Calculations on a neutral Ca vacancy in CaIrO3 (space group Cmcm) (30-atom cell) with GGA-PBEsol (remark: doubtful) yield a spin polarization near EF of -0.10 %, a cell spin magnetic moment of 0.988 μ_B and a largest on-site spin moment of 0.140 μ_B.
With GGA-PBEsol, we obtain for the neutral hydrogen interstitial (Hᵢ) in B2 RuAl (space group Pm-3m) (periodic cell with 32 atoms) a N(E) within ~0.4 eV of EF of 0.677 states/eV per atom.
Calculations on the (001) facet of perovskite CdSnO₃ (8.3 Å thick film) with GGA-PBE yield a mean distance to the closest neighbouring atom of 2.107 Å, a film thickness measured between the outermost atomic centers of 7.355 Å and a shortest interatomic distance of 1.993 Å.
With GGA-PBE, we obtain for TaW₂MoS₈ (space group P1) (remark: doubtful) a N(E) within ~0.4 eV of EF of 0.239 states/eV per atom.
With DFT-LDA, we obtain for substitutional arsenic on the selenium site (AsSe) in GeSb₂Se₂Te₂ (space group R-3m) (sublattice concentration 1/8) a N(E) within ~0.4 eV of EF of 0.326 states/eV per atom.
Calculations on GaAl₃PSb₃ (space group Amm2) with PBE+D4 yield a B0 of 60 GPa.
Calculations on CoIrNi₂Si₈ (space group R-3m) with r²SCAN yield an elastic modulus C33 of 324.7 GPa, an elastic modulus C44 of 66.66 GPa, a Γ-point frequency of the computational cell's topmost phonon branch of 410.0 cm-1, a Voigt-Reuss-Hill Poisson ratio ν_VRH of 0.321, an aggregate compressional wave velocity VP of 6.684 km s⁻¹ and an isotropic aggregate VS of 3.434 km s⁻¹.
Calculations on ZnIn₂Te₄ (space group I-42m) with GGA-PBEsol yield a cell volume per atom of 33 Å3/atom.
With r²SCAN, we obtain for substitutional nickel on the rhodium site (NiRh) (4-fold site) in MgRh₆As₄ (space group P-6m2) (sublattice concentration 1/18) a N(E) within ~0.4 eV of EF of 0.458 states/eV per atom.
Calculations on the (100) facet of ZrO₂ (space group Pca2₁) (5.3 Å thick film) with r2SCAN0 yield an EA of 2.7 eV. In the lab, ZrO2 (phase not stated) shows an electron affinity of 2.5 eV.
With r²SCAN, we obtain for Pt₃NiSi₄ (space group P2₁/m) a cell volume per atom of 14 Å3/atom.
With GGA-PBE, we obtain for AgSb (space group P4/mmm) a B0 of 67 GPa.